Computed values

Task: estimate the GGA-PBEsol result for Rh3Al4 (0001) (R-3m) (slab thickness = 20.2 Å).
Answer: surface energy γ 1.6 J m⁻²

Q: What does GGA-PBEsol give for La3Zn2Sn2 (Immm)?
A: The Debye temperature from elastic constants is 222.3 K.

Task: estimate the sX-LDA result for Na2ZrTeO6 (11-20) (R-3) (slab thickness = 8.3 Å).
Answer: calculated band-gap energy 3.5 eV

Task: estimate the HISS result for RbCrCl3 (P-1) (remark: not the ground state).
Answer: calculated max. energy gap near E_F 4.253 eV, calculated energy separation between the highest filled and lowest empty states 4.253 eV and largest atomic spin magnetic moment 3.624 μ_B

Task: estimate the RPA@r²SCAN result for PtInGa (F-43m).
Answer: ΔE_mix vs. Fm-3m PtIn2 and Fm-3m PtGa2 52.63 meV atom⁻¹

Task: estimate the r²SCAN+rVV10 result for Al substituting for Ag in phi-AgIn2 (I4/mcm) (1 in 8).
Answer: average DOS within approximately ±0.4 eV of the Fermi level 0.343 states/eV per atom

Task: estimate the HSE result for the point defect In_Ag in Au3Ag2Sn2 (C2/m) (site fraction 1/8) (remark: doubtful: it includes the strain energy of another functional's geometry).
Answer: substitutional energy -0.2 eV

Q: What does PBEsol+DMFT give for a two-dimensional crystal of 2H-vanadium(IV) selenide (2-layer stack)?
A: The max. long-lived d moment (PM state) is 0.665 μ_B, the max. instantaneous d moment is 1.891 μ_B and the QP mass enhancement is 1.733.

Q: What does N12 give for the point defect V_Se^0 (site 2 of 5) in In7GaSe5S3 (P3m1) (relative to the pure elements, supercell of 48 atoms) (remark: doubtful: it includes the strain energy of another functional's geometry)?
A: The formation energy E_f is 1.9 eV.

Task: estimate the GGA-PBEsol result for IrPt8 (1 1 0) (I4/mmm) (slab thickness = 11.7 Å).
Answer: E_vac − E_F 5.8 eV

Q: What does GGA-PBEsol give for Te substituting for Cl in KO2Cl (Cmcm) (1 in 8) (remark: doubtful: the result may have an error that comes from the set-up or the analysis)?
A: The largest atomic spin magnetic moment is 0.146 μ_B.

Q: What does r²SCAN give for the point defect B_C (site 2 of 2) in CsCaCO3F (P-62m) (site fraction 1/6)?
A: The total magnetic moment per cell is 0.928 μ_B and the largest atomic spin magnetic moment is 0.205 μ_B.